First-principles data

Compound  Symmetry  Case  Method  Remark  Result  measured
orthorhombic Hf2 P1 Sc1  Pnma  -  r²SCAN  -  density 9.17 g/cm³; energy above competing phases 44 meV/atom; cohesive energy 5.87 eV/atom; states at Fermi level 0.40 per eV per atom  -
orthorhombic Ca2 Ru2 Si1  Immm  -  r2SCAN, from the optical spectrum  -  plasma energy of the free electrons 3.29 eV  -
HoAgSb2  P4/nmm  -  r2SCAN+rVV10  -  spin polarisation of the current, negative for the minority spin 0.0 %; root-mean-square Fermi velocity 8.47 10⁵ m/s; lowest plasma frequency of any direction 2.27 eV; resistivity times mean free path 21.7 10⁻¹⁶ Ω m²; resistivity times mean free path, along the best axis 16.4 10⁻¹⁶ Ω m²; resistivity times mean free path, along the worst axis 60.8 10⁻¹⁶ Ω m²  -
CsAuSe  Cmcm  -  r2SCAN+rVV10  -  density 6.49 g/cm³; energy above competing phases -35 meV/atom; cohesive energy 3.29 eV/atom  -
cubic Na3 Sb1 Te3  P2_13  -  HSE  -  computed least direct gap 2.12 eV; computed band gap with spin-orbit coupling 1.88 eV  -
LiCaAl3N4  I41/a  -  HSE  -  computed band gap 4.27 eV  -
trigonal Au3 Bi2 Tl1  P3m1  -  GGA-PBE  -  density 12.56 g/cm³; energy above competing phases 27 meV/atom; cohesive energy 2.72 eV/atom; states at Fermi level 0.45 per eV per atom  -
lambda-Ta2O5  Pbam  -  r²SCAN  -  density 8.51 g/cm³; energy above competing phases 22 meV/atom; cohesive energy 7.37 eV/atom  Ta2O5 (phase not stated): cohesive energy = 7.16 eV per atom (atomization enthalpy at 298 K, from measured heats, thermochemical cycle); Ta2O5 (rhombic): density = 8.2 g/cm³
rhombohedral Cl2 Hf1 Ti1  R3m  wavelength: 633, thickness: 10  r²SCAN  -  share of sunlight that a flat surface absorbs 64 %; transmittance of daylight through a film 10 nm thick 35 %; width of the hyperbolic range of photon energy 0.00 eV; contrast of the reflectance between polarisations at 633 nm 2 points  -
tetragonal C2 N4 Th1  I4/mmm  -  r²SCAN  -  electronic permittivity 4.65; lowest optical vibration at Γ 172 cm⁻¹; highest vibration at Γ, with the longitudinal shift 2251 cm⁻¹  -
orthorhombic Li2 Pd1 S2  Immm  -  HSE  -  computed band gap 1.87 eV  -
tetragonal B2 Nb2 Si1  P4/mbm  -  GGA-PBEsol  -  density 6.91 g/cm³; states at Fermi level 0.71 per eV per atom  -
monoclinic Hg3 Se4 Tl2  C2/c  -  r2SCAN+rVV10  -  lowest optical vibration at Γ 19 cm⁻¹; highest vibration at Γ, with the longitudinal shift 238 cm⁻¹  -
hexagonal Al3 Be1 Ge2 Sc3  P-62m  -  r²SCAN  -  bulk modulus 98 GPa; shear modulus 72 GPa; Young's modulus 174 GPa  -
Rb2Li2HfSe4  C222  -  r²SCAN  -  net moment 0.00 μB/atom  -
triclinic H3 Li1 O5 Se1  P1  -  r²SCAN  -  largest piezoelectric shear coefficient 20.9 pC/N; largest coupling of a shear thickness vibration 9.1 %  -
Cu2ZrBr6  Cm  -  an independent-particle absorption spectrum (r2SCAN+rVV10, shifted to HSE06's gap)  -  birefringence at 589 nm 0.285; refractive index at 589 nm 2.30; computed height of the onset of absorption above the band gap 0.09 eV  -
triclinic P2 S3 Zn1  P-1  -  r2SCAN+rVV10  -  density 2.87 g/cm³; energy above competing phases 27 meV/atom; cohesive energy 3.42 eV/atom  -
tetragonal Cu1 Li1 P1  P4/nmm  -  r²SCAN  -  volume 14.0 Å³/atom  -
Al3PS6  R-3  -  time-dependent LDA  -  main peak of electron energy loss by TDDFT 20.1 eV  -
tetragonal Au1 Cl1  I4_1/amd  -  rev-vdW-DF2  -  energy of formation -0.27 eV/atom  formation enthalpy = -35.2 kJ/mol (298 K)
monoclinic La1 Li2 Sb1 Se4  C2  -  r2SCAN with spin-orbit coupling  -  valley splitting of the valence edge in r2SCAN 0.000 meV  -
phosgenite (Pb2(CO3)Cl2)  -  -  HSE  -  computed least direct gap 4.31 eV  -
rhombohedral Co1 O4 V1  R-3  -  r2SCAN+U  -  density 4.00 g/cm³; energy above competing phases 125 meV/atom  -
LiTlO2  I41/amd  -  r²SCAN  without LO-TO splitting  top optical phonon 454 cm-1  -
cubic Ba3 Cl2 In2 O5  I2_13  -  r2SCAN+rVV10  -  density 4.79 g/cm³; energy above competing phases 123 meV/atom; cohesive energy 4.88 eV/atom  -
Mo5Si3C Nowotny phase  -  -  r²SCAN  -  energy of formation -0.32 eV/atom  -
orthorhombic Os1 S1 Sn1  Pmn2_1  -  HSE  -  computed least direct gap 1.62 eV  -
cubic Bi1 Na3 Te4  I-43m  -  r2SCAN+rVV10  -  density 5.14 g/cm³; cohesive energy 2.57 eV/atom; states at Fermi level 0.30 per eV per atom  -
tetragonal Cu2 Se4 Si1 Zn1  I-42m  -  r²SCAN  -  density 5.27 g/cm³; energy above competing phases 6 meV/atom; cohesive energy 3.49 eV/atom  Cu2 Se4 Si1 Zn1 (orthorhombic wurtz-stannite, Pmn21): density = 5.22 g/cm³ (observed)
LaCoBN  P4/nmm  -  r²SCAN  -  energy of formation -0.97 eV/atom  -
orthorhombic B4 Mo3 Sc1  Amm2  -  r²SCAN  -  net moment 0.00 μB/atom  -